First-principles data

Br₂Cs₂I₂Sn (space group I4/mmm) by r2SCAN meta-GGA → V/N 46.7 Å^3/atom
Ni₂PtSi₃ (space group R3m) by r2SCAN meta-GGA → DOS within ~0.4 eV of EF 0.393 states/eV per atom
CaMg2PAs (space group P3m1), neutral Mg vacancy (next to 1 As and 3 P), 30-atom cell by BEEF-vdW (remark: doubtful) → net spin magnetic moment per cell 0.331 μB, max. atomic spin moment ms 0.038 μB
Co₂Ga₂Ge (space group P3̄m1), Tl-for-Ga substitution, 1 out of 12 by HSE06 hybrid DFT (remark: doubtful: it includes the strain energy of another functional's geometry) → substitution energy 1.78 eV
ordered Sc₀.₅In₀.₅N (space group Pmc2₁), (010) slab, 18.3-Å-thick slab by TASK → calculated energy gap 2.21 eV
Al5InPAs5 (space group R3) by PET-OMAD-S+D3(BJ) (machine-learned potential) → bulk elastic modulus 72 GPa
SrZn2As2, (100) film, about 8 Å thick (on the ordered crystal's own axes) by SG4 → E_vac − E_CBM 3.46 eV
AsGaInN (space group Cm) by DFT (PBEsol) → DOS within ~0.2 eV of EF 0.146 states/eV per atom, Voigt–Reuss–Hill shear modulus 30.34 GPa, VRH-averaged elastic modulus E 81.67 GPa, VRH Poisson's ratio 0.346, Vickers hardness predicted by an empirical model 4.582 GPa, speed of sound (longitudinal, polycrystalline) 4.600 km/s
Cl₆CsPbTl (space group P312), (112̄0) slab, 3.6-Å-thick slab by HSE06 hybrid DFT → E_vac − E_CBM 3.80 eV
ordered Hf₀.₂₅Zr₀.₇₅SSe (space group P3), P-for-S substitution (next to 1 Hf and 2 Zr), 1 out of 12 by r2SCAN+D3(BJ) (remark: doubtful) → substitution energy 2.75 eV
MoS₃TaTe (space group Pm), Cl-for-S substitution (site 1 of 6), 1 out of 12 by vdW-DF3-opt2 → DOS within ~0.4 eV of EF 0.473 states/eV per atom
ordered Ba₀.₇₅Ca₀.₂₅Rh₂In (space group R3̄m) by DFT (PBEsol) → DOS within ~0.4 eV of EF 0.737 states/eV per atom, mixing energy relative to BaRh₂In and CaRh₂In in the R3̄m structure 7.130 meV per atom
AgScSe₂ (space group P3̄m1) by GW (G₀W₀@r2SCAN) → calculated energy gap 1.69 eV
Al₂Co₂HfIr₂Mn (space group P4̄m2), neutral Hf monovacancy, simulation box of 32 atoms by N12 → DOS within ~0.4 eV of EF 0.585 states/eV per atom, spin polarization near the Fermi level 18.40 %, net spin magnetic moment per cell 19.2 μB, max. atomic spin moment ms 3.063 μB
Cu₂GeHgS₂Te₂ (space group Fmm2) by r2SCAN meta-GGA (remark: doubtful: the average over energy may be far from the value at the Fermi level itself, and can even change the other way) → DOS within ~0.4 eV of EF 0.160 states/eV per atom
wolframite-type MgWO4 (space group P2/c), Re substituting for Mg, 1 in 4 by r2SCAN meta-GGA → substitution energy 6.69 eV
Ga₂SSi (space group I4̄2d) by r2SCAN meta-GGA (remark: doubtful) → hole conductivity effective mass (directional harmonic mean) 0.606 m_e
wurtzite BN by TASK → calculated widest gap in the density of states around EF 6.292 eV, calculated energy separation between the highest filled and lowest empty states 6.292 eV; vs observed: BN (hexagonal, P63/mmc): band gap = 6.4 eV (approximate)
BiLaO₃ (space group R3̄) by SevenNet-l3i5 (machine-learned potential) → V/N 17.6 Å^3/atom
Cu₃Ge₂Sc₃Si (space group P6̄2m), (101̄0) slab, 5.6-Å-thick slab by DFT (PBEsol) → DOS within ~0.2 eV of EF 0.500 states/eV per atom
ordered MoAs₀.₇₅P₀.₂₅ (space group Pm) by DFT (PBEsol) → bulk elastic modulus 198 GPa
B₂Bi₂Rh₆Sn₃ (space group P6̄2m), Ag-for-Rh substitution, 1 out of 12 by TM → DOS within ~0.4 eV of EF 0.456 states/eV per atom
AlB₂BiO₆ (space group C2), Ge-for-Al substitution, 1 out of 4 by r2SCAN meta-GGA (remark: doubtful: it relaxed to a cell whose proportions differ from the given one's by over 8%) → net spin magnetic moment per cell 1 μB, max. atomic spin moment ms 0.186 μB
MgP₂Zn₂, (112̄0) thin film, about 8 Å thick, orientation given in the ordered crystal's axes, with copper in place of the outermost zinc by HISS+SOC → calculated energy gap 0.00 eV